When the reaction of HF with SiH(GeH₃)F–GeH₃ (model compound for SiGe) that cleaves the Si–Ge linkage in aqueous solution (3 further explicit waters, etchant at 1 mol/L, associative path) is calculated with ωB97M-V/SMD//B3LYP-D4 (remark: this method missed its lab check; ωB97M-V's barriers for Ge and SiGe are far above those from measured etch rates), the activation free energy at 25 °C (largest rise from the reactants or any earlier minimum) is 78.6 kJ mol⁻¹, the log10(k_Eyring/s⁻¹) per bond at 25 °C with 1 mol/L etchant is -1.0 and the log10 k_Eyring (second order, per bond, k in L mol⁻¹ s⁻¹, dilute limit, 25 °C) is -1.0.
We ran ωB97M-V/SMD//B3LYP-D4 on the H₂SO₄-promoted aqueous-phase hydrolysis of the Si-O linkage in the SiF₃-OSi(OH)₃ cluster representing SiO₂ (3 further explicit waters, etchant at 1 mol/L, its parts already together, an alternative to the lowest path found, associative path) (remark: this method missed its lab check; rough, as a constrained structure stands in for a saddle; the vibrations don't confirm a saddle) and found that its activation free energy at 25 °C (largest rise from the reactants or any earlier minimum) is 58.8 kJ mol⁻¹.